First-principles data

CH₂CCH₂/Ru(101̄1)
functional: optB88-vdW//rev-vdW-DF2
remark: the same calculation in rev-vdW-DF2 missed its lab check
adsorption energy E_ads (negative = bound): -2.69 eV
E_form using CH₄ gas and H₂ gas as references: 1.96 eV

Al(CH3)3 on Ge(111) with every top-layer Ge atom capped by one H, associative (non-dissociative) adsorption at 0.80 nm⁻²
functional: HSE06-D3//r2SCAN+rVV10
remark: not checked against measurements; counts from the monomer, though the vapour can be largely dimers
adsorption energy (negative if bound): -0.60 eV